First-principles data

low-density amorphous InGaZnO4 (5.53 g/cm³), O atom (bonded to 1 In, 1 Ga and 1 Zn; 3.62 Å from the defect) at an O vacancy holding one H (charge -1; as H on metal; the missing O was bonded to 1 In, 1 Ga and 2 Zn; nearest metals Zn at 1.9 Å, Ga at 1.9 Å, In at 2.3 Å, Zn at 2.4 Å and Ga at 3.5 Å) | HSE06 on r²SCAN geometries (remark: such values missed their lab check; a learned potential made the glass; it may ionize in a larger cell; metals trap two of the electrons, and in HSE06 such forms are almost never as stable as charge +1) | quadrupole coupling C_Q of ¹⁷O 5.53 MHz